First-principles data

Mg5STe4 (space group Imm2) by PBEsol -> hole conductivity effective mass (directional harmonic mean) 0.593 m_0, shear modulus (VRH average) 12.67 GPa, E_Hill 34.29 GPa, νH 0.354, polycrystalline longitudinal elastic wave velocity vl 3.956 km s⁻¹
NaMoIn₂F₆ (space group #225) by r2SCAN+rVV10 (remark: doubtful) -> hole conductivity effective mass (directional harmonic mean) 7.582 m_0
PbCd2SeS2 (space group Cm) by TPSS -> hole conductivity effective mass (directional harmonic mean) 1.243 m_0
Ba₂LuAgO₄ (space group #123) by mBJ -> hole conductivity effective mass (directional harmonic mean) 1.097 m_0
W₂MoS₅Te (space group #156) by rVV10 (remark: doubtful: the gap is so narrow that the bands may be inverted) -> hole conductivity effective mass (directional harmonic mean) 1.004 m_0
RuSn4P4 (space group P1) by r²SCAN -> hole conductivity effective mass (directional harmonic mean) 1.002 m_0
Li4HgN2 (space group R-3m) by PBEsol -> hole conductivity effective mass (directional harmonic mean) 1.113 m_0, shear modulus (VRH average) 45.18 GPa, E_Hill 110.8 GPa, stiffness matrix element C11 119.2 GPa, stiffness matrix element C12 23.53 GPa
BaSr₃Mg₂P₄ (space group #8) by r²SCAN -> hole conductivity effective mass (directional harmonic mean) 0.605 m_0, highest zone-center phonon frequency of the computed cell 316.7 cm^-1
BaAlInO₄ (space group #173) by r2SCAN+D3(BJ) (remark: doubtful) -> hole conductivity effective mass (directional harmonic mean) 2.763 m_0
KBaSeCl (space group P4/mmm) by PBEsol (remark: doubtful) -> hole conductivity effective mass (directional harmonic mean) 0.483 m_0
Fr2LaInI6 (space group Fm-3m) by r2SCAN+D3(BJ)-ATM -> hole conductivity effective mass (directional harmonic mean) 0.414 m_0
Na4BaAs2 (space group R-3m) by WC -> hole conductivity effective mass (directional harmonic mean) 0.599 m_0, shear modulus (VRH average) 17.56 GPa, E_Hill 43.50 GPa, stiffness matrix element C11 59.04 GPa, stiffness matrix element C12 19.16 GPa
ordered Cs₁.₅K₀.₅Se (space group #115) by PBEsol -> hole conductivity effective mass (directional harmonic mean) 1.828 m_0, shear modulus (VRH average) 5.37 GPa, E_Hill 14.33 GPa, stiffness matrix element C11 21.50 GPa, stiffness matrix element C12 12.67 GPa
Sc₂CF₂ (space group #164) by PBEsol+SOC (remark: doubtful) -> hole conductivity effective mass (directional harmonic mean) 1.044 m_0
CaInAlSe₄ (space group #82) by PBEsol (remark: doubtful) -> hole conductivity effective mass (directional harmonic mean) 1.097 m_0
ZnIn₂Se₄ (space group #160) by r2SCAN+D3(BJ) -> hole conductivity effective mass (directional harmonic mean) 0.230 m_0
MgMn₂O₈ (space group #164) by mTASK (remark: doubtful) -> hole conductivity effective mass (directional harmonic mean) 2.809 m_0
MgSrZn₂O₄ (space group #121) by r²SCAN -> hole conductivity effective mass (directional harmonic mean) 1.834 m_0
As4Se5 (space group P21/m) by rVV10 (remark: doubtful) -> hole conductivity effective mass (directional harmonic mean) 0.798 m_0
RbKS (space group F-43m) by r²SCAN (remark: doubtful) -> hole conductivity effective mass (directional harmonic mean) 3.035 m_0
Cd₄Se₂STe (space group #6) by PBEsol (remark: doubtful: the gap is so narrow that the bands may be inverted) -> hole conductivity effective mass (directional harmonic mean) 0.127 m_0
Cs₂SnCl₃Br (space group #107) by GAM -> hole conductivity effective mass (directional harmonic mean) 0.269 m_0
K₂Pd₃Se₄ (space group #69) by PBEsol -> hole conductivity effective mass (directional harmonic mean) 0.673 m_0, shear modulus (VRH average) 8.25 GPa, E_Hill 22.05 GPa, νH 0.337, polycrystalline longitudinal elastic wave velocity vl 2.521 km s⁻¹
CdGaAlSSe₃ (space group #1) by PBEsol (remark: doubtful: two programs disagree under PBEsol) -> hole conductivity effective mass (directional harmonic mean) 0.690 m_0
MgZn₃Se₂Te₂ (space group #8) by GLLB-SC -> hole conductivity effective mass (directional harmonic mean) 0.294 m_0
MgV2O2F8 (space group C2/m) by LDA+U (remark: doubtful) -> hole conductivity effective mass (directional harmonic mean) 6.830 m_0
K₅AuO₂Te (space group #123) by BLYP -> hole conductivity effective mass (directional harmonic mean) 2.021 m_0
Rb₂YScS₄ (space group #10) by r²SCAN -> hole conductivity effective mass (directional harmonic mean) 0.564 m_0, highest zone-center phonon frequency of the computed cell 298.2 cm^-1
Ca₂CdI₆ (space group #12) by HSE06+D3(BJ) -> hole conductivity effective mass (directional harmonic mean) 0.591 m_0, shear modulus (VRH average) 9.60 GPa, E_Hill 24.46 GPa, νH 0.274
MgInAlTe₄ (space group #82) by r²SCAN -> hole conductivity effective mass (directional harmonic mean) 0.359 m_0
Be₃Zn₃SeTe₅ (space group #156) by PBEsol -> hole conductivity effective mass (directional harmonic mean) 0.323 m_0, shear modulus (VRH average) 30.93 GPa, E_Hill 78.51 GPa, stiffness matrix element C11 99.11 GPa, stiffness matrix element C12 37.06 GPa
Cu₂SiSe₃ (space group #36) by r²SCAN -> hole conductivity effective mass (directional harmonic mean) 0.661 m_0